DFT results

Compound & Space group & System & Theory & Remark & Result \\
\hline
NiY6SiGe & P-6 & - & MACE-MPA-0 (machine-learned potential) & - & ΔEf -0.49 eV per atom \\
Rb2Pd3S4 & Fddd & (010) surface, 5.4 Å film & MACE-MPA-0 (machine-learned potential) & - & surface energy γ 0.64 J/m^2 \\
Ga2NiCa & Cmcm & - & HSE06 & doubtful: it includes the strain energy of another functional's geometry & ΔEf -0.52 eV per atom \\
ordered Sb2S0.5Se1.5Te & Cm & neutral Va_Sb (site 3 of 4), 30-atom cell, chemical potentials of the pure elements & SG4 & doubtful: it includes the strain energy of another functional's geometry & formation enthalpy 1.98 eV \\
(11-20) AlAg6 surface & R-3 & film 3.8 angstroms in thickness & r2SCAN+SOC & - & calculated energy band gap 0.00 eV \\
MgPb7SeS7 & Cm & - & r2SCAN & - & effective mass of electrons 0.23 mₑ \\
Cu4NiPtCo2 & P3m1 & - & r2SCAN & - & cell volume per atom 12.0 A^3/atom \\
Pt5V4Ti & P4/mmm & - & PBEsol & - & ΔEf -0.65 eV per atom \\
ordered NbMo0.5W1.5CrN2 & I4mm & - & SevenNet-l3i5 (machine-learned potential) & - & cell volume per atom 12.1 A^3/atom \\
Ni2AuSn2 & P3m1 & (11-20) surface, 8.5 Å film & PBEsol & - & surface energy γ 1.12 J/m^2 \\
Co2IrTi3 & P4/mmm & neutral Va_Ti (8-fold site), 24 atoms per supercell & PBEsol+DMFT & - & maximum dynamically screened moment of a d shell in the paramagnetic state 0.390 μ_B; largest instantaneous d-shell moment m_inst 1.624 μ_B \\
InSb2Se & - & sheet & BLYP & - & density of states N(E) averaged over approximately EF ± 0.4 eV 0.424 states/eV per atom \\
Sn3ZnO4 & Amm2 & sheet, 3 layers & LDA & - & harmonic average of the effective mass of holes over crystal directions 2.021 mₑ \\
Sb2Sc2Se3Te3 & Cm & - & r2SCAN+D3(BJ) & - & a 7.006 Å; b lattice parameter 4.057 Å; unit-cell parameter c 19.79 Å; mass density 5.669 g/cm3; avg. NN distance rNN 2.831 Å; mean bond length at the Sc site for 6-fold coordination 2.795 Å \\
SnLaO & - & thin film exposing the (100) face, ~10 Å thick, indexed on the ordered crystal's axes & PBEsol & doubtful & density of states N(E) averaged over approximately EF ± 0.2 eV 0.239 states/eV per atom \\
(001) Pt2YMg4 surface & P42/mnm & film 11.1 angstroms in thickness & r2SCAN+D3(BJ)-ATM & - & WF 3.85 eV \\